Calculated properties

Calculations on the reaction O-Hf(C5H5)(NMe2)2* + H2O + H2O → O-Hf(C5H5)(NMe2)(OH)* + HNMe2 + H2O (co-reactant's ligand exchange; following O-H* + HfCp(NMe2)3 → O-Hf(C5H5)(NMe2)2* + HNMe2; the grafted Hf is bonded to one O of the surface) on low-cristobalite SiO2(101) with 4.9 single silanol groups per square nanometre (1.63 nm² cell) with r²SCAN+rVV10 yield a d(H–O) at the TS (bond formed) of 1.44 Å, a d(H–N) at the TS (bond formed) of 1.39 Å, a d(Hf–O) at the TS (bond formed) of 2.26 Å, a TS bond length of the shorter of the two O–H bonds that are cleaved of 1.05 Å, a R(O-H) in the transition-state geometry, longer of the two bonds broken of 1.13 Å and a TS bond length of the Hf–N bond that is cleaved of 2.16 Å.

With detailed balance with unit sticking on rev-vdW-DF2, we obtain for N2 adsorbed on Si-terminated IrSi(011) (axes b < a < c) (remark: this method missed its lab check on binding energies) a log10 k_des (s⁻¹) at 200 °C of 12.2, a log10 k_des (s⁻¹) at 300 °C of 12.3 and a log10 k_des (s⁻¹) at 400 °C of 12.3.

Calculations on the gas-phase proton-transfer reaction IrF6 + N2H4 → Ir(NH2NH)F5 + HF with ωB97X-D3(BJ) yield an activation entropy at 298 K and 1 bar (from separated reactants, quartet path) of -125.1 J/(mol K) and a zero-point contribution to the activation enthalpy (from separated reactants, quartet path) of -4.7 kJ/mol.

With r²SCAN ΔSCF on r²SCAN+rVV10 geometries, we obtain for a Ru atom (bonded to 6 C, and to 2 Al and 2 Ru of the surface) of intact adsorbed (2,4-dimethylpentadienyl)(ethylcyclopentadienyl)ruthenium on pristine RuAl(110) (coverage 1.00 per nm²) (remark: not checked against measurements; partly dissociated, with a bond stretched by over 18%; less sure for a transition metal in a compound) a core-level Ru 3d5/2 binding-energy shift (relative to Ru bonded to 10 C in gaseous Ru(EtCp)(dmpd), after adding the adsorbate-free surface's work function) of -1.32 eV, an initial-state part of the Ru 3d5/2 shift (relative to Ru bonded to 10 C in gaseous Ru(EtCp)(dmpd), after adding the adsorbate-free surface's work function) of 1.19 eV and a final-state (screening) part of the Ru 3d5/2 shift (relative to Ru bonded to 10 C in gaseous Ru(EtCp)(dmpd), after adding the adsorbate-free surface's work function) of -2.51 eV.

With HSE06-D3//r²SCAN+rVV10, we obtain for H2S on clean α-Al2O3(1-102) (coverage 0.82 per nm², intact) (remark: not checked against measurements; at best metastable, as a reacted form is lower in r2SCAN+rVV10) a ΔE_ads (negative means binding) of -0.89 eV.

Calculations on gaseous BaBr (name: barium monobromide) with binary-encounter-Bethe (BEB) theory on Hartree-Fock orbitals with an ωB97M-V threshold (remark: not checked against measurements; too low, as an outer core shell is left out) yield a total electron-impact ionization cross section at 50 eV of 11.0 Å², a total electron-impact ionization cross section at 70 eV of 10.1 Å², a total electron-impact ionization cross section at 100 eV of 8.76 Å², a total electron-impact ionization cross section at 200 eV of 5.98 Å², a total electron-impact ionization cross section at 500 eV of 3.14 Å² and a total electron-impact ionization cross section at 1000 eV of 1.82 Å².

With r²SCAN+rVV10, we obtain for Cl2 over fluorinated m-HfO2(001) (7.6 F_br per nm²) (coverage 0.95 per nm², intact) (remark: not checked against measurements; one of several forms of this termination; the surface is metastable, as it has a lower form) a ΔE_ads (negative means binding) of -0.63 eV.

With DFT-HSE06, we obtain for an N vacancy near the interface of SiO2 on Si3N4 (3.1 Å into the amorphous Si3N4 from interface 1, at a site bonded to 3 Si, Fermi level at the VBM of amorphous Si3N4, against N2 molecules) (remark: one site in one model; not converged with the cell's size; not checked against measurements) a formation energy of the -3 charge state of 13.29 eV and a formation energy of the -4 charge state of 17.39 eV.